crystal  symmetry  case  functional  remark  N↑ − N↓ summed over all Ge atoms [electrons]  N↑ − N↓ summed over all O atoms [electrons]  N↑ − N↓ summed over all Y atoms [electrons]
alpha-quartz GeO₂  P3₁21, trigonal  (Y_Ge + Y_Ge) complex, -1 charge state, S = 1/2, symmetry close to C1  r²SCAN on HSE06 geometries  this charge is never the stable one  -0.02  1.02  0.00